Simulation summary

a-InGaZnO4 model prepared by cooling at 3 K/ps, In atom (bonded to 5 O at 2.05 to 2.22 Å), defect-free, quenched sample 5 by HSE06 on r2SCAN geometries (remark: such values missed their lab check, which had only other elements; a learned potential made the glass) => QCC C_Q for In-115 430 MHz